DFT results

DFT (LDA) run on zinc-blende BP (F-43m) finished: calculated energy gap = 1.2 eV [experimental value: band gap = 2.0 eV (298 K)]
PBE+D3(BJ) run on Al2B2N3Sb (No. 156) finished: mass density = 3.520 g/cc, ⟨dNN⟩ = 1.859 Å, lattice parameter a = 2.902 Å, lattice parameter c = 30.95 Å, mean distance between the antimony site and the 3 closest atoms = 2.682 Å